First-principles data

crystal, symmetry, method, remark, net spin moment [Bohr magnetons per atom]
YGe2, Cmcm, r2SCAN, -, 0.00
Be2CuGaSe4, I-42m, r2SCAN, -, 0.00
ordered Mg0.75Cd0.25S, P-43m, r²SCANh, -, 0.00
ZnAlVO5, Pnnm, r2SCAN, -, 0.00
NbGe2, Cccm, r2SCAN, -, 0.00
N9Sc8Th, P-3m1, r2SCAN, -, 0.00
Ni2O4Sn, Fd-3m, r²SCAN+U+rVV10, -, 0.00
Al16Nd15O48, R32, r2SCAN, 4f moments left out; the magnetic order is undecided, 0.04
KNaO9Si4, P-1, r2SCAN, -, 0.00
CSi, R3m, r²SCAN+rVV10, -, 0.00
N4U3Zr, Cmmm, r2SCAN, -, 0.65
Al5AsO12SiSr4, I-4, r2SCAN, -, 0.00
HfO7V2, C2, r2SCAN, -, 0.00
K2Zr2W13Bi2, P4/nmm, r²SCAN+rVV10, -, 0.00
ordered Sn0.5Si0.5, F-43m, r2SCAN, -, 0.00
GaO2Rb, Pbca, r2SCAN, -, 0.00
H6Si2C2O3, C2, r²SCAN+rVV10, -, 0.00
Ge2Ta5W17, P4mm, r2SCAN, -, 0.00
AcS, Fm-3m, r²SCAN+rVV10, -, 0.00
IrO7Sc3, C222_1, r²SCAN+rVV10, -, 0.00
Rh3Se8, R-3, r2SCAN, -, 0.00
Al8BeO16Zn3, I-42d, r2SCAN, -, 0.00
KLa7Pt2Rh2Te6, P-3m1, r²SCAN+rVV10, -, 0.00
Be6S8SeZn3, Imm2, r²SCAN+rVV10, -, 0.00